Simulation summary

When a C atom (in C2H5O; bonded to 2 H, O and C) of reacted Si(OEt)4 (split into C6H15O3Si (on Mo and O) and C2H5O (on Mo)) on p(2×1)-O/Mo(110) (0.5 ML, threefold hollow) (adsorption density 0.89 nm⁻²) is calculated with r2SCAN ΔSCF on r2SCAN+rVV10 geometries (remark: not checked against measurements; other products may be lower), the core-level C 1s binding-energy shift (relative to C bonded to 2 H, O and C in gaseous Si(OEt)4, after adding the adsorbate-free surface's work function) is -0.76 eV, the initial-state part of the C 1s shift (relative to C bonded to 2 H, O and C in gaseous Si(OEt)4, after adding the adsorbate-free surface's work function) is 1.48 eV and the final-state (screening) part of the C 1s shift (relative to C bonded to 2 H, O and C in gaseous Si(OEt)4, after adding the adsorbate-free surface's work function) is -2.24 eV.
We ran RPBE//r2SCAN+rVV10 on the reaction Si* + F* + CH4(g) → Si(CH3)* + HF(g) at a top Si atom (originally bonded to 3 O and 1 F) on amorphous SiO2 with 4.1 F per nm² (1.45 nm² cell) (remark: not checked against measurements; one patch of a glass that a learned potential made) and found that its reaction energy of the ligand's uptake is 1.35 eV.
When the reaction Ti(CH3CH(CH3)O)3(NH2)* → Ti(CH3CH(CH3)O)2(NH2)* + CH3CH(CH3)O* on N/Ti-terminated TiN(100) is calculated with harmonic transition-state theory on r2SCAN+rVV10//rev-vdW-DF2 (remark: the same calculation in rev-vdW-DF2 missed its lab check on barriers), the log10 of the forward rate constant in s⁻¹ (200 °C) is -5.6, the log10 of the forward rate constant in s⁻¹ (300 °C) is -2.3, the log10 of the forward rate constant in s⁻¹ (400 °C) is 0.0 and the log10 of the backward rate constant in s⁻¹ (300 °C, per site at unit coverages) is 8.1.
When BaCu2Ga (space group R-3m) (r2SCAN structure) is calculated with PBEsol, the mean Fermi velocity is 7.47 ×10⁵ m/s.
When a Ga atom (bonded to 4 O; 3.83 Å from the defect) at an O vacancy (charge 0; the missing O was bonded to 2 In, 1 Ga and 1 Zn; nearest metals In at 1.4 Å, Ga at 1.6 Å, In at 2.5 Å, Zn at 2.6 Å and Ga at 3.7 Å) in amorphous In-Ga-Zn oxide (In:Ga:Zn = 1:3:2) is calculated with r2SCAN (remark: not checked against measurements; a learned potential made the glass; with the core hole its sign may differ), the initial-state Ga 1s binding-energy shift (relative to its element's mean in the defect-free film) is 0.23 eV and the initial-state Ga 1s binding-energy shift (relative to the same atom without the defect) is 0.07 eV.
When a substitutional Te impurity at the Si site in FeSi-type RuSi (chemical potentials referenced to the elemental phases) is calculated with r2SCAN with HSE06 band edges (remark: an unsure finite-size correction; not checked against measurements), the formation energy with Fermi level in mid gap is 3.32 eV and the most stable charge with Fermi level in mid gap is 2 e.
When a neutral P atom on Si's site in strained Si(001)-2x1:H (−1.5% in-plane, negative for compression) (in-plane supercell area 2.29 nm²) is calculated with HSE06-D3(BJ)//r2SCAN+rVV10 (remark: r2SCAN+rVV10 missed its lab check; its electronic state is in doubt), the segregation energy from the ninth atomic layer to the sixth atomic layer (negative if favourable) is 0.01 eV and the segregation energy from the ninth atomic layer to the top atomic layer, with that site's H gone to the gas as ½ H2 (negative if favourable) is -0.72 eV.
We ran RPBE//r2SCAN+rVV10 on the etch step *NbF + *F → NbF2(g) (the Nb is an adatom, and takes F from the terrace) on Nb(110) with 3.3×10¹⁴ F/cm² on its terrace (1.23 nm² slab cell) (remark: not checked against measurements; the open-shell product is less sure) and found that its reaction energy (to the separated products) is 2.96 eV, its desorption energy of the gaseous product is 2.50 eV and its desorption energy of the gaseous product (from its lowest adsorbed form found) is 3.39 eV.